## In3SbS6 in P21/m
r2SCAN+rVV10 results
magnetization M: 0.0 μB per atom

## trigonal Co5O8 in No. 164
r2SCAN+U+rVV10 results
remark: the magnetic order is undecided
magnetization M: 0.0 μB per atom

## trigonal PbHg2S2O6F8 in No. 147
HSE06+D3 results
magnetization M: 0.0 μB per atom

## orthorhombic Pd8Sn16H in No. 71
r2SCAN results
magnetization M: 0.0 μB per atom

## orthorhombic VMnB8 in No. 18
r2SCAN results
remark: the magnetic order is undecided
magnetization M: 0.0 μB per atom

## Cs6Ag3Ta2SbTe12 in Fddd
r2SCANh results
magnetization M: 0.0 μB per atom

## cubic PtGa in No. 198
r2SCAN results
magnetization M: 0.0 μB per atom

## triclinic SrCu11Cd6AlGe5Te24 in No. 1
r2SCAN results
magnetization M: 0.0 μB per atom

## tetragonal NaY3Sc4Si3Te in No. 129
r2SCAN results
remark: the magnetic order is undecided
magnetization M: 0.3 μB per atom

## tetragonal Hf4TaN5 in No. 87
r2SCAN results
magnetization M: 0.0 μB per atom

## tetragonal ZnAlAsTe in No. 113
r2SCAN results
magnetization M: 0.0 μB per atom

## trigonal Sc3Hf9AsTe23 in No. 157
r2SCAN results
magnetization M: 0.0 μB per atom

## CuPdVO6 in P21/m
r2SCAN results
magnetization M: 0.0 μB per atom

## tetragonal BaSc2HfInCO in No. 129
r2SCAN results
magnetization M: 0.0 μB per atom

## triclinic Sr19In2Sn19O40 in No. 1
HSE06+D3 results
magnetization M: 0.0 μB per atom

## tetragonal Li3VSe4 in No. 121
r2SCAN+rVV10 results
magnetization M: 0.0 μB per atom

## cubic Nb15Mn16Be in No. 225
r2SCAN results
magnetization M: 0.0 μB per atom

## monoclinic Ga2Ge2O7 in No. 12
r2SCANh results
magnetization M: 0.0 μB per atom

## tetragonal MgSi5P2 in No. 115
r2SCAN results
magnetization M: 0.0 μB per atom

## hexagonal BaZnSi in No. 187
PBEsol results
magnetization M: 0.0 μB per atom

## Cd3Al7B12 in P31m
r2SCAN results
magnetization M: 0.0 μB per atom

## triclinic Mg2Zr5O12 in No. 1
r2SCAN results
magnetization M: 0.0 μB per atom

## hexagonal GeMo3O8 in No. 186
HSE06 results
magnetization M: 0.0 μB per atom

## Sr2PdC6H3 in P-3c1
r2SCAN+rVV10 results
magnetization M: 0.0 μB per atom